compound, space group, case, theory, density of states N(E) averaged over approximately E_F ± 0.2 eV [states/eV per atom]
VTiSiC3, P3m1, applied [11-20]–[1-100] shear of +3.6%, MS2, 0.346